V$_4$GaN$_2$S (P$\bar{6}$m2, hexagonal) was studied in r²SCAN, where its NN V–N separation equals 2.03 Å, its NN V–S separation equals 2.47 Å and its NN Ga–V separation equals 2.73 Å.
Cs2PaSI5 (I4mm) was studied in r²SCAN+rVV10, where its NN Pa–S separation equals 2.39 Å, its NN Pa–I separation equals 3.01 Å and its NN Cs–I separation equals 4.08 Å.
Co$_2$KSe$_3$ (P2$_1$/m, monoclinic) was studied in r²SCAN, where its NN Co–Se separation equals 2.35 Å and its NN K–Se separation equals 3.30 Å.
AlZn$_2$PdSr (Imm2, orthorhombic) was studied in r²SCAN, where its NN Pd–Al separation equals 2.51 Å, its shortest Zn–Zn bond length equals 2.58 Å and its NN Sr–Zn separation equals 3.29 Å.
CsCeP4O12 (P21) was studied in r²SCAN+U, where its NN P–O separation equals 1.47 Å, its NN Ce–O separation equals 2.41 Å and its NN Cs–O separation equals 3.03 Å.
Within r²SCAN+U, PuZn$_2$AgO$_6$ (P1, triclinic) is found to have a NN Pu–O separation of 1.84 Å, a NN Zn–O separation of 1.93 Å and a NN Ag–O separation of 2.08 Å.
Within r²SCAN, Ga$_4$AgSc (Immm, orthorhombic) is found to have a shortest Ga–Ga bond length of 2.53 Å, a NN Sc–Ga separation of 2.91 Å and a NN Ag–Ga separation of 2.93 Å.
Ga$_2$Pt$_3$Ba (P6/mmm, hexagonal) was studied in r²SCAN, where its NN Pt–Ga separation equals 2.59 Å and its NN Ba–Ga separation equals 3.34 Å.
CeBaLiO$_3$ (Cmcm, orthorhombic) was studied in r²SCAN+U, where its NN Li–O separation equals 1.89 Å, its NN Ce–O separation equals 2.40 Å and its NN Ba–O separation equals 2.77 Å.
ScHfIrPt (F-43m) was studied in r²SCAN, where its NN Hf–Ir separation equals 2.83 Å, its NN Hf–Pt separation equals 2.83 Å and its NN Sc–Ir separation equals 2.83 Å.
Within r²SCAN, Ba2Au3In5 (Ibam) is found to have a NN Au–In separation of 2.76 Å and a NN Ba–In separation of 3.58 Å.
Within r²SCAN, Sn$_3$IrCa$_3$ (C2/m, monoclinic) is found to have a NN Ir–Sn separation of 2.65 Å, a shortest Sn–Sn bond length of 2.90 Å, a NN Ca–Ir separation of 3.17 Å and a NN Ca–Sn separation of 3.19 Å.
Within r²SCAN+rVV10, Cs$_6$HI$_2$Cl$_3$ (C2/m, monoclinic) is found to have a NN Cs–Cl separation of 3.41 Å, a NN Cs–H separation of 3.45 Å and a NN Cs–I separation of 3.72 Å.
Within r²SCAN, MoScC$_2$ (P6$_3$/mmc, hexagonal) is found to have a NN Mo–C separation of 2.17 Å and a NN Sc–C separation of 2.29 Å.
Within r²SCAN+U+rVV10, Fe$_2$BiI$_8$ (Cm, monoclinic) is found to have a NN Fe–I separation of 2.51 Å and a NN Bi–I separation of 3.00 Å.
Zn$_{15}$Mg$_2$Ca$_2$ (R$\bar{3}$m, rhombohedral) was studied in r²SCAN, where its shortest Zn–Zn bond length equals 2.58 Å, its NN Mg–Zn separation equals 2.74 Å and its NN Ca–Zn separation equals 3.15 Å.
Ag$_2$RbPO$_4$ (I$\bar{4}$2m, tetragonal) was studied in r²SCAN, where its NN P–O separation equals 1.55 Å, its NN Ag–O separation equals 2.36 Å and its NN Rb–O separation equals 2.94 Å.
the cerium protactinium selenide CePa3Se8 (R-3m) was studied in r²SCAN+rVV10, where its NN Pa–Se separation equals 2.82 Å and its NN Ce–Se separation equals 3.03 Å.
Within r²SCAN, NbCr$_3$Na$_2$Se$_8$ (P2/m, monoclinic) is found to have a NN Cr–Se separation of 2.52 Å, a NN Nb–Se separation of 2.59 Å and a NN Na–Se separation of 2.96 Å.
Within r²SCAN+U, RuPuSrO$_6$ (P$\bar{3}$1c, trigonal) is found to have a NN Ru–O separation of 1.96 Å, a NN Pu–O separation of 2.14 Å and a NN Sr–O separation of 2.53 Å.
Within r²SCAN+rVV10, C15H17N5O (P-1) is found to have a NN H–N separation of 1.02 Å, a NN C–H separation of 1.08 Å, a NN C–N separation of 1.17 Å, a NN C–O separation of 1.24 Å and a shortest C–C bond length of 1.37 Å.
AuNiY$_2$ (Amm2, orthorhombic) was studied in r²SCAN, where its NN Ni–Au separation equals 2.76 Å, its NN Y–Ni separation equals 2.91 Å and its NN Y–Au separation equals 2.94 Å.
Cs3MnO4 (Imm2) was studied in r²SCAN+U, where its NN Mn–O separation equals 1.70 Å and its NN Cs–O separation equals 2.76 Å.
Within r²SCAN, Al$_5$P$_3$S$_3$ (Pmm2, orthorhombic) is found to have a NN Al–S separation of 2.18 Å and a NN Al–P separation of 2.35 Å.
Within r²SCAN, BiFrF$_6$ (R$\bar{3}$, rhombohedral) is found to have a NN Bi–F separation of 2.01 Å and a NN Fr–F separation of 3.17 Å.
Ba4PbS5 (I4) was studied in r²SCAN+rVV10, where its NN Pb–S separation equals 2.74 Å and its NN Ba–S separation equals 3.15 Å.
Within r²SCAN+rVV10, C$_7$H$_8$S$_3$ (P2$_1$2$_1$2$_1$, orthorhombic) is found to have a NN C–H separation of 1.08 Å, a shortest C–C bond length of 1.37 Å and a NN C–S separation of 1.71 Å.
Ga$_2$PtSr$_8$ (C2/m, monoclinic) was studied in r²SCAN+rVV10, where its NN Sr–Pt separation equals 2.98 Å and its NN Sr–Ga separation equals 3.21 Å.
Within r²SCAN, Rb$_3$Fr$_2$F$_6$ (C2/m, monoclinic) is found to have a NN Rb–F separation of 2.75 Å and a NN Fr–F separation of 2.93 Å.
Rb2BaBi2O7 (I4/mmm) was studied in r²SCAN, where its NN Bi–O separation equals 2.00 Å, its NN Rb–O separation equals 2.81 Å and its NN Ba–O separation equals 2.86 Å.
Within r²SCAN, TaGdC$_2$ (R$\bar{3}$m, rhombohedral) is found to have a NN Ta–C separation of 2.26 Å and a NN Gd–C separation of 2.50 Å.
C$_{15}$H$_{13}$ClNO$_2$PSe (P$\bar{1}$, triclinic) was studied in r²SCAN+rVV10, where its NN P–Se separation equals 2.08 Å.